Simulation summary

[HSE06] NbPd₆Pt₂ (#12) (remark: doubtful: it includes the strain energy of another functional's geometry): formation energy = -0.41 eV/atom
[HSE06] Al₂Ga₃In₃N₈ (#6), V_N⁰ defect (site 8 of 8), 32-atom supercell (remark: doubtful: the moment doesn't fit the electron count, so bands are partly filled on this k-mesh): theoretical widest gap near the Fermi level = 1.658 eV, theoretical gap between filled and empty levels = 0.000 eV, net spin moment of the cell = 0.750 μB, largest spin moment on one atom = 0.089 μB
[r2SCAN] Sr5Mg (P-62m), (10-10) surface, 6.1 Å film (remark: doubtful): density of states within about 0.2 eV of the Fermi level = 1.332 states/eV per atom
[r2SCAN] YNiGe (Pnma), neutral Ge vacancy, 24-atom cell: density of states within about 0.4 eV of the Fermi level = 0.545 states/eV per atom
[PBEsol+DMFT] FePt3 (I4/mmm), (100) surface, 5.8 Å film: largest lasting moment of a d shell in the paramagnet = 2.987 μB, largest instantaneous moment of a d shell = 3.112 μB
[HSE06] Ba₂CuGeSi₂ (#69), V_Cu⁰ defect, 24 atoms per supercell, pure elements as reference (remark: doubtful: it includes the strain energy of another functional's geometry): formation energy = 1.21 eV
[r2SCAN] Sc2Co2RhSn2 (Cm): volume = 16.8 Å³/atom
[PBEsol] Al₁₃Co₄ (#58): formation energy = -0.40 eV/atom
[r2SCAN] FePdNi3 (P-1), (001) surface, 10.7 Å film: surface energy = 2.76 J/m2
[r2SCAN+rVV10] Re2S3Te (P-1), Cl substituting for S (site 2 of 3), 1 in 18 (remark: doubtful: it includes the strain energy of another functional's geometry): substitution energy = 1.62 eV
[r2SCAN] AlO₃Y (#167), V_Al⁰ defect, 40-atom supercell: theoretical widest gap near the Fermi level = 5.299 eV, theoretical gap between filled and empty levels = 0.171 eV
[r2SCAN+rVV10] AuIn₄Ni (#123), (101) surface plane, thickness t = 14.6 Å: theoretical band gap = 0.00 eV
[r2SCAN+SOC] Ba2PtSi (Amm2), (010) surface, 10.1 Å film: density of states within about 0.2 eV of the Fermi level = 0.722 states/eV per atom
[HISS] Co₅Mn₆Ni (#71), (001) surface plane, thickness t = 12.0 Å: work function = 4.09 eV
[SCAN] AlGaN₄Sc₂ (#10), In_Al defect, 1 of 4 replaced (remark: doubtful: it includes the strain energy of another functional's geometry): substitution energy = 3.53 eV
[r2SCAN] CdMg₂S₄Zn (#8): hole mass (harmonic mean over directions) = 0.621 m_e